Simulation summary

Q: What does r2SCAN+SOC give for NiCu (space group #221)?
A: The mean density of states in a window of roughly ±0.2 eV centred on EF is 1.393 states/eV per atom, the highest spin moment of any atom is 0.223 μB and the magnitude of the largest atomic orbital magnetic moment is 0.032 μB.

Task: estimate the PBEsol result for IrNi5 (space group #189) (-1.5% biaxial strain in the (0001) plane).
Answer: mean density of states in a window of roughly ±0.2 eV centred on EF 1.603 states/eV per atom, spin polarisation in the vicinity of the Fermi level -45.88 %, highest spin moment of any atom 0.671 μB, mL (most magnetic element) 0.056 μB, energy difference ΔE with respect to the unstrained lattice 7.344 meV/atom and average in-plane stress (tensile positive) -7.393 GPa